Simulation summary

Within a fit to the RPA's screening (on r2SCAN's bands), SiSe [Cmc21] is found to have a screening wave vector of 1.17 Å⁻¹. Ba2In3Bi4 [Cmce] was studied in r2SCAN+rVV10, where its mass per unit volume equals 8.04 g/cc, its energy above the convex hull of competing phases equals 16 meV atom⁻¹, its crystal binding energy relative to isolated atoms equals 3.05 eV atom⁻¹ and its N(E_F) equals 0.43 per eV per atom. Within DFT-HSE06, Pb(C₃H₂O₂N₃)Br·H₂O [Pna2₁] is found to have a formation energy per atom of -0.57 eV atom⁻¹. Measurements on BaS3Sn (monoclinic) find a density of 4.14 g/cm³ (experimental). Within r2SCAN+rVV10, BaS₃Sn [Pnma] is found to have a mass per unit volume of 4.79 g/cc, an energy above the convex hull of competing phases of -18 meV atom⁻¹ and a crystal binding energy relative to isolated atoms of 4.36 eV atom⁻¹. SrPt2B [P6222] was studied in DFT-r2SCAN, where its average 700–1350 nm optical absorption per particle volume for a small spherical nanoparticle in water equals 5.8 μm² per μm³ and its average 400–700 nm optical absorption per particle volume for a small spherical nanoparticle in water equals 18.9 μm² per μm³. Within DD-r2SCANH, I₃NdY [C2/m] (remark: 4f levels left out) is found to have a minimum direct energy gap less the fundamental gap with the dielectric-dependent hybrid DD-r²SCANH of 0.17 eV. C₃Hf₂Ta₂ [C2/m] (compare: mixture) was studied in DFT (LDA), where its LDA equilibrium volume equals 12.78 Å3/atom and its E_f (LDA) equals -0.852 eV atom⁻¹. rhombohedral As₂Te₃ was studied in r2SCAN's bands fitted to HSE06's (with spin-orbit coupling), where its E_g of the adopted band structure in HSE06 with spin-orbit interaction equals 0.41 eV. Within r2SCAN+DMFT at 600 K with a fixed double counting, Fe₆GeV [P4/mmm] is found to have a resistivity change with the assumed scattering rate scaled by 0.1 of 4 %, a DMFT-calculated S²/ρ in the PM phase at 600 K of 2.3 μW/(cm K²) and a κ_e(600 K) from paramagnetic DMFT of 9.2 W/mK. InLa₂N [Cmcm] was studied in DFT-PBEsol, where its formation energy per atom equals -0.98 eV atom⁻¹. AsCdSb [C2] was studied in r2SCAN+rVV10, where its mass per unit volume equals 6.12 g/cc, its energy above the convex hull of competing phases equals 27 meV atom⁻¹ and its crystal binding energy relative to isolated atoms equals 2.47 eV atom⁻¹. Within r2SCAN, for the best-conducting or the mean polarisation, La₄SnTe₃ [Cmmm] (remark: above a zero of ε1 at 1.09 eV that is too damped to count) is found to have a lowest plasmon energy for the most conductive or the average polarisation of 13.56 eV.